DFT results

Formula	Symmetry	Case	Theory	DOS within ~0.2 eV of E_F [states/eV per atom]
SrAu₃Si₂(100)	C2/m	d_slab = 21.9 Å	r2SCAN+D3(BJ)-ATM+SOC	0.316
MgHfPtPd(110)	F-43m	d_slab = 6.8 Å	r2SCAN+SOC	0.594